Calculated properties

* V_N near the h-BN/1L-MoS2 interface, 1.8 Å into the h-BN from interface 1: HISS (remark: one site in one model; shallow levels aren't counted; includes a wider rearrangement of the stack) stable charge state across the band gap of monolayer MoS2 1 e
* near-interface O vacancy complexed with 2 F atoms at a-HfO2/monolayer MoS2, 1.1 Å into the amorphous HfO2 from interface 1: r2SCAN+rVV10 (remark: one site in one model; shallow levels aren't counted) stable charge state across the band gap of monolayer MoS2 0.00 e